compound & space group & case & functional & result \\
\hline
PbSn$_{3}$Pt$_{12}$ & Im-3m & - & r2SCAN & density of states within about 0.4 eV of the Fermi level 0.319 states/eV per atom; energy of mixing from Pt3Sn and Pt3Pb in the Pm-3m structure 1.051 meV/atom \\
NbRh3 & Pm-3m & Pt substituting for Rh, 3.7% Pt & optPBE-vdW & density of states within about 0.4 eV of the Fermi level 0.621 states/eV per atom \\